First-principles data

crystal	symmetry	case	theory	remark	workfunction [eV]
RuAsTe	P21/c	(001) surface, 5.9 Å film	HLE16	doubtful	5.87